Simulation summary

## NaSrSb (space group P6$_3$/mmc, No. 194)
AM05 results
calculated band gap: 0.00 eV